DFT results

crystal; symmetry; theory; remark; result
RuLaBa2O6; P-1; HSE; -; enthalpy of formation -2.52 eV per atom
VCs2Br4I2; I4/mmm; r²SCAN; doubtful: the cells may be in different spin or electronic states, so their differences needn't come from the stated change; mean density of states in a window of roughly ±0.2 eV centred on EF 0.655 states/eV per atom